First-principles data

r²SCAN gives a 2D sheet of monoclinic Nb1 S8 Sn1 Ti2 (C2, no. 5) (3 layers thick) a density of states N(E) averaged over approximately E<sub>F</sub> ± 0.2 eV of 0.345 states/eV per atom.

HSE gives rhombohedral B2 Cr1 (R-3m, no. 166) a density of states N(E) averaged over approximately E<sub>F</sub> ± 0.2 eV of 0.222 states/eV per atom.

GGA-PBEsol predicts that the (010) orthorhombic Ge1 Rh1 Ta1 surface (Pnma, no. 62) (slab thickness = 7.7 Å) has a density of states N(E) averaged over approximately E<sub>F</sub> ± 0.2 eV of 0.831 states/eV per atom.

r²SCAN predicts that the (110) tetragonal Cr1 Ir2 Zn1 surface (P4/mmm, no. 123) (slab thickness = 7.7 Å) has a density of states N(E) averaged over approximately E<sub>F</sub> ± 0.2 eV of 0.708 states/eV per atom.

HSE gives the (010) monoclinic Al2 Au4 Sr3 surface (C2/m, no. 12) (slab thickness = 4.6 Å) a density of states N(E) averaged over approximately E<sub>F</sub> ± 0.2 eV of 0.479 states/eV per atom.

rMS-RPBEl gives the (11-20) surface of BaPd2Ge (R-3m) (6.5 Å film) a density of states N(E) averaged over approximately E<sub>F</sub> ± 0.2 eV of 0.614 states/eV per atom.

rev-vdW-DF2 predicts that the (110) tetragonal Ru1 Zn4 surface (I4/m, no. 87) (slab thickness = 8.8 Å) has a density of states N(E) averaged over approximately E<sub>F</sub> ± 0.2 eV of 0.404 states/eV per atom.

r²SCAN gives a (0001)-oriented film of Ca2 Mg4 Zn1 (approximately 15 Å thick, indexed in the unit cell of the ordered structure) a density of states N(E) averaged over approximately E<sub>F</sub> ± 0.2 eV of 0.673 states/eV per atom.

HSEsol predicts that the (10-10) hexagonal In5 Ni1 Y3 surface (P-62m, no. 189) (slab thickness = 6.4 Å) (remark: doubtful) has a density of states N(E) averaged over approximately E<sub>F</sub> ± 0.2 eV of 0.660 states/eV per atom.

rVV10 predicts that a 2D sheet of monoclinic S4 Se2 Sn2 Ta1 (C2/m, no. 12) (layer number N = 1) has a density of states N(E) averaged over approximately E<sub>F</sub> ± 0.2 eV of 0.245 states/eV per atom.

r²SCAN+SOC predicts that tetragonal Au1 Cu2 S4 Si1 (I-42m, no. 121) has a density of states N(E) averaged over approximately E<sub>F</sub> ± 0.2 eV of 0.653 states/eV per atom.

HSE gives the (110) tetragonal Cu1 Hf1 Ti1 surface (P4/mmm, no. 123) (slab thickness = 8.6 Å) a density of states N(E) averaged over approximately E<sub>F</sub> ± 0.2 eV of 0.766 states/eV per atom.

r²SCAN predicts that the (100) surface of PdNi4 (C2/m) (3.6 Å film) has a density of states N(E) averaged over approximately E<sub>F</sub> ± 0.2 eV of 0.815 states/eV per atom, a spin polarization near E<sub>F</sub> of -67.55 % and a highest spin moment of any atom of 0.978 μB.

GGA-PBEsol gives the (110) tetragonal ordered Zr<sub>0.8</sub>Ti<sub>0.2</sub>In surface (P4/mmm, no. 123) (slab thickness = 8.7 Å) a density of states N(E) averaged over approximately E<sub>F</sub> ± 0.2 eV of 1.034 states/eV per atom.

GGA-PBEsol gives a (001)-oriented film of ordered Mg<sub>2</sub>In<sub>2.5</sub>Ga<sub>0.5</sub> (approximately 14 Å thick, indexed in the ordered unit cell, with Pb on the outermost In sites) a density of states N(E) averaged over approximately E<sub>F</sub> ± 0.2 eV of 0.450 states/eV per atom.

HSE gives the (10-10) surface of Ti3MoAl2 (P-3m1) (11.6 Å film) a density of states N(E) averaged over approximately E<sub>F</sub> ± 0.2 eV of 0.421 states/eV per atom.

AM05 predicts that the (11-20) NiAs-type TiS surface (slab thickness = 8.0 Å) has a density of states N(E) averaged over approximately E<sub>F</sub> ± 0.2 eV of 0.842 states/eV per atom.

HSE gives hexagonal Ca1 Ir1 Sn1 (P-62m, no. 189) a density of states N(E) averaged over approximately E<sub>F</sub> ± 0.2 eV of 0.328 states/eV per atom.

HSEsol predicts that the (010) orthorhombic Mo3 Nb2 Ta1 surface (Amm2, no. 38) (slab thickness = 8.0 Å) has a density of states N(E) averaged over approximately E<sub>F</sub> ± 0.2 eV of 0.726 states/eV per atom.

r²SCAN predicts that the (110) tetragonal La1 Sb1 surface (P4/mmm, no. 123) (slab thickness = 14.6 Å) (remark: doubtful) has a density of states N(E) averaged over approximately E<sub>F</sub> ± 0.2 eV of 0.396 states/eV per atom.

r²SCAN gives the (0001) hexagonal Ni2 Sn3 surface (P6<sub>3</sub>/mmc, no. 194) (slab thickness = 12.4 Å) (remark: doubtful) a density of states N(E) averaged over approximately E<sub>F</sub> ± 0.2 eV of 0.463 states/eV per atom.

TASK predicts that tetragonal Pd1 Te4 Y5 (I4/m, no. 87) has a density of states N(E) averaged over approximately E<sub>F</sub> ± 0.2 eV of 0.669 states/eV per atom.

rev-vdW-DF2 gives the (001) tetragonal Nb2 Ti3 surface (I4/mmm, no. 139) (slab thickness = 7.3 Å) a density of states N(E) averaged over approximately E<sub>F</sub> ± 0.2 eV of 2.126 states/eV per atom.

HSEsol gives the (110) tetragonal Ga5 Sn1 Ti4 surface (P4/m, no. 83) (slab thickness = 9.0 Å) a density of states N(E) averaged over approximately E<sub>F</sub> ± 0.2 eV of 0.403 states/eV per atom.

r²SCAN+SOC predicts that the (101) tetragonal ordered LaGa<sub>0.8</sub>Al<sub>0.2</sub> surface (P4/mmm, no. 123) (slab thickness = 7.3 Å) has a density of states N(E) averaged over approximately E<sub>F</sub> ± 0.2 eV of 0.775 states/eV per atom.

HSE gives orthorhombic Nb3 Ru1 (Immm, no. 71) a density of states N(E) averaged over approximately E<sub>F</sub> ± 0.2 eV of 0.472 states/eV per atom and a Fermi-surface average of v<sub>F</sub> of 6.415 10⁵ m/s.

r²SCAN predicts that a (010) film of TaW3 (about 9 Å thick ({110} on the underlying cubic axes), with Ti for the outermost Ta) has a density of states N(E) averaged over approximately E<sub>F</sub> ± 0.2 eV of 0.752 states/eV per atom.

HISS gives the (100) tetragonal Ge1 Pt2 Sr1 Zn1 surface (I-4m2, no. 119) (slab thickness = 6.5 Å) (remark: doubtful) a density of states N(E) averaged over approximately E<sub>F</sub> ± 0.2 eV of 0.353 states/eV per atom.

r²SCAN gives the (001) tetragonal Ca8 Y1 surface (I4/mmm, no. 139) (slab thickness = 8.2 Å) a density of states N(E) averaged over approximately E<sub>F</sub> ± 0.2 eV of 1.257 states/eV per atom.

GGA-PBEsol gives the (0001) hexagonal Sn2 V1 surface (P6<sub>2</sub>22, no. 180) (slab thickness = 9.7 Å) (remark: doubtful) a density of states N(E) averaged over approximately E<sub>F</sub> ± 0.2 eV of 0.950 states/eV per atom, a spin polarization near E<sub>F</sub> of 13.60 % and a highest spin moment of any atom of 2.196 μB.

GGA-PBEsol predicts that the (10-10) hexagonal Pt1 Sn1 U1 surface (P-62m, no. 189) (slab thickness = 19.0 Å) has a density of states N(E) averaged over approximately E<sub>F</sub> ± 0.2 eV of 2.347 states/eV per atom, a spin polarization near E<sub>F</sub> of 71.31 % and a highest spin moment of any atom of 2.370 μB.

HSE gives the (10-10) trigonal C3 Ta1 Ti2 surface (P-3m1, no. 164) (slab thickness = 10.7 Å) a density of states N(E) averaged over approximately E<sub>F</sub> ± 0.2 eV of 0.173 states/eV per atom.